r²SCAN gives the calcium chromium oxide CaCr2O6 (C2/m, no. 12) a mean bond length at the Cr site for 5-fold coordination of 1.807 Å.
r²SCAN gives the calcium chromium molybdenum oxide CaCrMoO6 (Cm, no. 8) a mean bond length at the Cr site for 5-fold coordination of 1.858 Å and a mean bond length at the Mo site for 5-fold coordination of 1.884 Å.